{"compound": "acetic acid adsorbed on bare rutile SnO2(110)", "system": "coverage 0.78 per nm², reacted: split into C2H3O2 (on Sn) and H (on O), 1 O-H bond opened", "method": "HSE06-D3//r2SCAN+rVV10", "remark": "depends on the slab's thickness; other products may be lower", "reaction energy for chemisorption from the gas, with reaction at the surface (negative = exothermic) [eV]": -3.08}
{"compound": "zinc-blende BP", "space_group": "F-43m", "system": "Fe in an interstitial position", "method": "hybrid DFT (HSE06)", "remark": "a lower state may be missing; this method missed its lab check on levels", "zero-phonon line for electron capture in charge state +1 [eV]": 1.35, "relaxation energy E_rel (electron capture, initial charge +1) [eV]": 0.11, "average phonon energy for electron capture in charge state +1 [meV]": 59, "Huang–Rhys factor (lower bound) for electron capture in the +1 charge state": 1.9, "classical CC-diagram barrier to nonradiative electron trapping by a defect of charge +1 [eV]": 3.50, "PL peak position for radiative electron capture by the +1 charge state [eV]": 1.24}
{"compound": "amorphous In-Zn oxide (In:Zn = 1:2)", "system": "O atom (neighbours Zn at 1.89 Å (which has 4 O), In at 2.04 Å (5 O), In at 2.17 Å (5 O); 2.78 Å from the defect) at an O vacancy (charge +1; the missing O was bonded to 3 In and 2 Zn; nearest metals Zn at 1.8 Å, In at 2.2 Å, In at 2.4 Å, Zn at 2.5 Å and In at 2.7 Å)", "method": "LAK on r2SCAN geometries", "remark": "not checked against measurements; a learned potential made the glass; it may ionize in a larger cell; this form is never the stable one in HSE06", "Fermi contact coupling A_iso of ¹⁷O [MHz]": -26.0, "¹⁷O hyperfine principal value (smallest in magnitude) [MHz]": -19.3, "principal ¹⁷O hyperfine coupling constant of intermediate magnitude [MHz]": -19.3, "principal ¹⁷O HFCC (largest in magnitude) [MHz]": -39.3}
{"compound": "tetragonal HfO₂:Ti (P42/nmc, Ti at 6.25% of cations)", "system": "Hf₃₀Ti₂O₆₄ SQS supercell, one configuration, matched to the polar phase's (111) plane at +3% biaxial strain, own lowest-energy orientation", "method": "DFT (PBEsol)", "remark": "not checked against measurements; the tetragonal cell is distorted, and is tetragonal only on average", "pseudocubic short-axis length [Å]": 5.055, "median of the three pseudocubic lattice parameters [Å]": 5.091, "maximum pseudocubic lattice parameter [Å]": 5.225}
{"compound": "amorphous oxide with a metal composition of In:Ga:Zn = 1:4:1", "system": "Ga atom (bonded to 4 O; 3.53 Å from the defect) at an O vacancy (charge +2; the missing O was bonded to 1 In and 2 Ga; nearest metals Ga at 2.4 Å, In at 2.5 Å, Ga at 2.9 Å, Ga at 2.9 Å and Ga at 3.3 Å)", "method": "DFT (r2SCAN)", "remark": "not checked against measurements; a learned potential made the glass; without the cell's charged background, about 0.2 eV higher per unit of positive charge; with the core hole its sign may differ", "initial-state Ga 1s core-level binding energy shift relative to the Ga average in the defect-free film [eV]": -0.11, "initial-state Ga 1s core-level shift (CLS) from the same atom's binding energy in the pristine structure [eV]": 0.20}
{"compound": "surface step CCCHCHCCHO* + O* → CCCHCHCCO* + OH* on the (111) face of molybdenum", "method": "harmonic transition-state theory on RPBE//rev-vdW-DF2", "log₁₀(k_1/s⁻¹), forward step, per site with θ = 1 for each adsorbed reactant, T = 200 °C": 4.5, "log₁₀(k_1/s⁻¹), forward step, per site with θ = 1 for each adsorbed reactant, T = 300 °C": 6.0, "log₁₀(k_1/s⁻¹), forward step, per site with θ = 1 for each adsorbed reactant, T = 400 °C": 7.1, "log10 of the backward rate constant in site⁻¹ s⁻¹ at 300 °C and unit coverages": 4.1}
{"compound": "MgO", "space_group": "Fm-3m", "system": "Zr on Mg's site, in its lowest form at each charge", "method": "hybrid DFT (HSE06)", "remark": "not checked against measurements", "formation energy relative to the unstrained crystal at -1.5% hydrostatic volume strain, charge +2, Fermi energy at the valence band edge [meV]": 162, "formation energy relative to the unstrained crystal at +1.5% hydrostatic volume strain, charge +2, Fermi energy at the valence band edge [meV]": -155, "formation energy relative to the unstrained crystal at -2% biaxial strain in the (001) plane, most stable orientation, defect charge +2, Fermi energy at the valence band edge [meV]": 411, "formation energy relative to the unstrained crystal at +2% biaxial strain in the (001) plane, most stable orientation, defect charge +2, Fermi energy at the valence band edge [meV]": -216, "change in defect formation energy at -1% strain under uniaxial stress along [110] for charge state +2, most favorable orientation, Fermi level at the VBM [meV]": 135, "change in defect formation energy at +1% strain under uniaxial stress along [110] for charge state +2, most favorable orientation, Fermi level at the VBM [meV]": 23}
{"compound": "PCl₂(NCO) → PCl(NCO) + Cl (gas phase)", "method": "CCSD(T)//ωB97X-D3(BJ)", "remark": "not checked against measurements", "dissociation energy at 0 K [eV]": 3.25}
{"compound": "NiAl", "space_group": "Pm-3m", "system": "Ni vacancy", "method": "RPBE + dilute-defect thermodynamics", "remark": "not checked against measurements", "low-temperature effective formation energy at exact stoichiometry [eV]": 0.60}
{"compound": "reaction Mo(NH2)* → Mo* + NH2* on Mo/N-terminated β-Mo2N(001)", "method": "rev-vdW-DF2", "remark": "this method missed its lab check", "reaction barrier measured from the adsorbed reactant [eV]": 0.76}
{"compound": "monoclinic HfO2", "space_group": "P21/c", "system": "As on Hf's site, net spin 0 μB at charge +1 and 1 μB at charge 0", "method": "DFT (r2SCAN)", "remark": "one charge is never the lowest (negative U); such energies were too low in their lab check", "vertical emission energy for radiative electron capture at charge state +1 [eV]": 0.63, "vertical electron photoionization energy of the defect in charge state 0 [eV]": 4.39}
{"compound": "Al(CH₃CH(CH₃)O)I2* → AlI₂* + CH₃CH(CH₃)O* on the Al-terminated γ-TiAl(110) surface", "method": "rev-vdW-DF2", "remark": "this method missed its lab check", "reaction barrier measured from the adsorbed reactant [eV]": 0.78, "E_TS − E(gas-phase reactant) [eV]": -2.05}